Simulation summary

We ran r²SCAN+SOC on orthorhombic Ti2As(001) surface in No. 62 (8.1 Å film) and found that its density of states within about 0.2 eV of the Fermi level is 0.888 states/eV per atom.

When tetragonal La2Sb(100) surface in No. 139 (9.1 Å film) is calculated with r2SCAN, the density of states within about 0.2 eV of the Fermi level is 1.249 states/eV per atom.